{"compound": "AgAuRe2O8", "space_group": "I-4", "method": "PBEsol", "remark": "doubtful: the cell and its end members may not have kept one structure", "energy of mixing ΔE_mix (reference states: AgReO4 and AuReO4, both in space group I41/a) [meV atom⁻¹]": 0.345}